First-principles data

| crystal | symmetry | system | theory | remark | result |
|---|---|---|---|---|---|
| Sc2ZrN3 | - | (001) thin film, ~10 Å thick ({110} of the parent cubic lattice), outermost Sc replaced by In | LDA | - | density of states within about 0.2 eV of the Fermi energy 0.256 states/eV per atom |
| cubic Ti3Ru | No. 225 | (110) surface plane, film 6.6 angstroms in thickness | HSE06 | - | WF 4.21 eV |
| hexagonal Ga3Bi | No. 194 | (10-10) surface plane, film 11.4 angstroms in thickness | PBEsol | - | average nearest-neighbor distance ⟨dNN⟩ 2.868 Å; z_max − z_min of the slab's atomic positions 9.352 Å; shortest interatomic contact 2.804 Å |
| trigonal Zr2N | No. 164 | (10-10) surface plane, film 11.3 angstroms in thickness | PBEsol | - | density of states within about 0.2 eV of the Fermi energy 1.093 states/eV per atom |
| Pb2ZrTiO6 | Cm | H substituting for O (next to 2 Zr), 1 in 18 | MACE-MPA-0 (machine-learned potential) | - | substitution energy 4.06 eV |
| tetragonal UOS | No. 129 | (100) surface plane, film 9.4 angstroms in thickness | PBEsol | - | largest local magnetic moment (spin contribution) 1.748 μ_B |
| trigonal Zr8Al2C3N3 | No. 164 | neutral point defect Vac_Al, 48-atom supercell, elemental reference states | HSE06 | doubtful: it includes the strain energy of another functional's geometry | defect formation enthalpy ΔHf 3.21 eV |
| orthorhombic HfWMo2Si8 | No. 65 | neutral point defect Vac_Si (next to 4 Mo, 5 Si and 1 W), periodic cell with 24 atoms | SOGGA | - | density of states within about 0.4 eV of the Fermi energy 0.424 states/eV per atom |